DFT results

F<sub>6</sub>MnSn<sub>2</sub> in Ccc2 by DFT-r2SCAN → sliding energy barrier 4.03 meV Å⁻², energy barrier for interlayer sliding at the more resistant gap if two exist 4.03 meV Å⁻²
AsGa<sub>3</sub>O<sub>6</sub> in P-3 by r2SCAN+D4 → sliding energy barrier 2.67 meV Å⁻², energy barrier for interlayer sliding at the more resistant gap if two exist 2.67 meV Å⁻²
Ge<sub>2</sub>PdS<sub>2</sub>Se<sub>2</sub> in P2/m by r2SCAN+rVV10 → sliding energy barrier 3.00 meV Å⁻², energy barrier for interlayer sliding at the more resistant gap if two exist 3.00 meV Å⁻²
2H-lead diiodide by r2SCAN+rVV10 → sliding energy barrier 1.29 meV Å⁻², energy barrier for interlayer sliding at the more resistant gap if two exist 1.29 meV Å⁻²
Te7O12F4 in C2 by r2SCAN+rVV10 → sliding energy barrier 11.05 meV Å⁻², energy barrier for interlayer sliding at the more resistant gap if two exist 11.05 meV Å⁻²
IScTe in Pmmn by vdW-DF3-opt2 → sliding energy barrier 5.56 meV Å⁻², energy barrier for interlayer sliding at the more resistant gap if two exist 5.56 meV Å⁻²
Rb2O in P-3m1 by rev-vdW-DF2 → sliding energy barrier 2.03 meV Å⁻², energy barrier for interlayer sliding at the more resistant gap if two exist 2.03 meV Å⁻²